Calculated properties

Within DSH, Ba<sub>2</sub>Ag<sub>2</sub>S<sub>2</sub>Se (C2/m, No. 12) (+3% biaxial strain in the (001) plane) is found to have a calculated lowest direct band-gap energy E<sub>dir</sub> of 2.591 eV.
cubic rubidium tantalate (on the lattice of KTaO3) was studied in r2SCAN50, where its calculated lowest direct band-gap energy E<sub>dir</sub> equals 7.119 eV.